First-principles data

HCl/CoSi2(111) (Si-terminated, Si precoverage 16.1 nm⁻²), slab area 1.12 × 10⁻¹⁴ cm² per cell by rev-vdW-DF2 → Cl-H bond length within the adsorbate 1.32 Å
monoclinic Hf0.5Zr0.5O2, space group P21/c, with Y on 6.25% and Ta on 6.25% of cation sites, in-plane lattice fixed to the polar phase's (001) plane at +2% biaxial strain, most stable orientation of this phase, one Hf14Zr14Y2Ta2O64 special quasirandom structure by HSE06 on r2SCAN+rVV10 geometries (remark: not checked against measurements) → calculated band gap (counting any defect levels) 5.13 eV
bare Mo(110), reaction MoO2Cl2 → MoOCl2* + O* at a full inhibitor layer of hexanethiol (bound by HexSH → C6H13* + S* + ½ H2; 2.6 per nm²), 1.54 nm² cell by rev-vdW-DF2//r2SCAN+rVV10 (remark: not checked against measurements; other bonds change too; the inhibitors move aside, over an unknown barrier) → reaction energy (from the separated reactants to the adsorbed products) -2.30 eV
a-InGaZnO4, O atom (bonded to 1 In and 2 Ga; 2.88 Å from the defect) at an O vacancy (charge +2; the missing O was bonded to 2 In and 1 Ga; nearest metals Ga at 2.1 Å, In at 2.5 Å, In at 2.5 Å, Ga at 2.6 Å and Ga at 3.3 Å) by LAK on r2SCAN geometries (remark: such values missed their lab check; a learned potential made the glass) → quadrupole coupling C_Q of ¹⁷O 4.01 MHz